DFT results

Task: estimate the DFT (r2SCAN) result for Gd3ZnAlS7 (P63).
Answer: shortest Zn–S distance 2.23 Å, shortest Al–S distance 2.25 Å and shortest Gd–S distance 2.78 Å

Task: estimate the DFT (r2SCAN) result for KH2PO4 (P-1).
Answer: shortest H–O distance 1.00 Å, shortest P–O distance 1.50 Å and shortest K–O distance 2.67 Å

Q: What does DFT (r2SCAN) give for Y4RuPt3 (P4/mmm)?
A: The shortest Y–Ru distance is 2.95 Å and the shortest Y–Pt distance is 3.00 Å.

Q: What does DFT (r2SCAN) give for KAgSO4 (P63)?
A: The shortest S–O distance is 1.47 Å, the shortest Ag–O distance is 2.32 Å and the shortest K–O distance is 2.82 Å.

Q: What does DFT (r2SCAN) give for Ag3GaS3 (P21/c)?
A: The shortest Ga–S distance is 2.23 Å and the shortest Ag–S distance is 2.49 Å.

Task: estimate the DFT (r2SCAN) result for ordered YGa1.5Al0.5 (Cm).
Answer: shortest Ga–Al distance 2.55 Å, minimum Ga–Ga interatomic distance 2.57 Å and shortest Y–Ga distance 3.08 Å

Task: estimate the r2SCAN+U result for Cr2ZrO7 (Pnnm).
Answer: shortest Cr–O distance 1.67 Å and shortest Zr–O distance 2.08 Å

Task: estimate the DFT (r2SCAN) result for Ti5PtZn4 (P4/mmm).
Answer: shortest Ti–Zn distance 2.70 Å and shortest Ti–Pt distance 2.72 Å

Q: What does r2SCAN+rVV10 give for C14H18ClN3O4 (P-1)?
A: The shortest H–O distance is 0.98 Å, the shortest H–N distance is 1.02 Å, the shortest C–H distance is 1.08 Å, the shortest C–O distance is 1.23 Å, the shortest C–N distance is 1.29 Å and the minimum C–C interatomic distance is 1.38 Å.

Task: estimate the r2SCAN+rVV10 result for InSbO3 (R-3).
Answer: shortest Sb–O distance 1.98 Å and shortest In–O distance 2.16 Å

Task: estimate the r2SCAN+rVV10 result for RbZnIBr2 (P21/m).
Answer: shortest Zn–Br distance 2.34 Å, shortest Zn–I distance 2.55 Å and shortest Rb–Br distance 3.47 Å

Q: What does DFT (r2SCAN) give for K2LiReO4 (I-4)?
A: The shortest Re–O distance is 1.82 Å, the shortest Li–O distance is 2.01 Å and the shortest K–O distance is 2.68 Å.